{"compound": "model W native-oxide surface (amorphous WO3, 4.1 OH sites/nm²) with respect to amorphous SiO2 (4.1 OH sites/nm²)", "system": "initial uptake of bis(ethylbenzene)molybdenum with no inhibitor, precursor at 10 Pa", "method": "transition-state theory on rev-vdW-DF2//r2SCAN+rVV10 (no better than guessing on published processes)", "remark": "this method missed its lab check on sticking probabilities; first steps on ideal surfaces, not a film's selectivity; one patch of a glass that a learned potential made; the limits are for a further step that takes 1 s or no time; the slab has a lower form; this approach missed its lab check on selectivity; uptake on SiO2 is rough; uptake on oxidised W is rough", "lower bound on log10 of the oxidized W:SiO2 uptake-rate ratio at 150 °C": 2.3, "lower bound on log10 of the oxidized W:SiO2 uptake-rate ratio at 250 °C": 1.6, "lower bound on log10 of the oxidized W:SiO2 uptake-rate ratio at 350 °C": 1.1, "upper estimate of the log10 relative uptake rate, surface-oxidized W versus SiO2, at 150 °C": 8.9, "upper estimate of the log10 relative uptake rate, surface-oxidized W versus SiO2, at 250 °C": 6.1, "upper estimate of the log10 relative uptake rate, surface-oxidized W versus SiO2, at 350 °C": 7.1}